Simulation summary

Q: What does DFT (PBEsol) give for NPtSr2Zn [P4/mmm]?
A: The density of states within about 0.4 eV of the Fermi level is 0.597 states/eV per atom and the highest zone-centre vibration of the computed cell is 911.8 cm⁻¹.